{"formula": "Cr₄Al₃", "sg": "I4/mmm", "case": "(001) biaxial strain, ε = -0.8%", "xc": "TASK", "remark": "doubtful", "electronic DOS in a window of about ±0.2 eV centered on the Fermi energy [states/eV per atom]": 0.350, "spin polarization P close to the Fermi level [%]": 27.50, "maximum site-projected spin moment [μB]": 3.091}
{"formula": "Ti₂CrRuN₄", "sg": "P-6m2", "xc": "SevenNet-l3i5 (machine-learned potential)", "remark": "without LO-TO splitting", "top zone-centre optical mode [cm-1]": 577}
{"formula": "LiHfPd2", "sg": "Fm-3m", "case": "on the lattice of MgHfPd2", "xc": "LDA", "c44 [GPa]": 30.55, "ν_H": 0.433, "polycrystalline longitudinal sound velocity [km s⁻¹]": 3.491, "transverse wave speed c_T in a polycrystalline solid [km s⁻¹]": 1.200, "Debye temperature (elastic) [K]": 160.4}
{"formula": "CaZrN2", "sg": "P4/nmm", "xc": "PBEsol", "E_onset (α = 10 μm⁻¹) [eV]": 2.795, "reflectance (589 nm) [%]": 25.02, "refractive index at 589 nm": 2.993, "absorption index k at 589 nm": 0.157, "refractive index at 193 nm": 2.190, "absorption index k at 193 nm": 1.542}
{"formula": "LaCoSn₆", "sg": "P4/mmm", "case": "at 1 GPa", "xc": "HSE06", "theoretical E_g [eV]": 0.0}
{"formula": "CSi5", "sg": "R32", "case": "-0.5% biaxial strain in the (0001) plane", "xc": "r2SCAN", "atomic volume [Å3/atom]": 16}
{"formula": "ordered LuSe₀.₈S₀.₂", "sg": "I4/mmm", "xc": "r2SCAN+D3(BJ)", "formation energy [eV per atom]": -1.9}
{"formula": "CoPdNi₄", "sg": "Pm", "xc": "PBEsol", "D_calc [g/cm3]": 9.886, "average nearest-neighbor distance [Å]": 2.446, "unit-cell parameter a [Å]": 4.335, "length of lattice vector b [Å]": 2.531, "lattice constant c [Å]": 6.125, "interaxial angle β in the conventional cell [deg]": 90.33}
{"formula": "ordered Hf₀.₅Zr₀.₅PtPd₂", "sg": "P4/mmm", "case": "(110) in-plane biaxial strain of +1.6%, no out-of-plane cell relaxation", "xc": "r2SCAN", "average nearest-neighbor distance [Å]": 2.829, "shortest Pt–neighbor distance in the first coordination shell [Å]": 2.835, "maximum distance from Pt to its first-shell neighbors [Å]": 2.879}
{"formula": "La₄AsP₂Se", "sg": "P2/m", "xc": "LDA", "remark": "doubtful: it includes the strain energy of another functional's geometry", "formation energy [eV per atom]": -1.7}
{"formula": "Sn₃Ti₂SSe₉", "sg": "P3m1", "xc": "B3PW91", "theoretical E_g [eV]": 1.0}
{"formula": "Heusler AuAgZn₂", "xc": "vdW-DF-cx", "incompressibility [GPa]": 145}